Calculated properties

Formula; Space group; Case; Method; Migration energy in the (0 0 1) plane [eV]; Energy of the highest saddle point for an impurity jump [eV]; Three-dimensional diffusion barrier (upper limit) [eV]
GaN; P63mc; Y migration by the vacancy mechanism, wurtzite, on Ga's site, paired with a vacancy of Ga, charge -3; DFT-r2SCAN; 2.50; 0.33; 2.63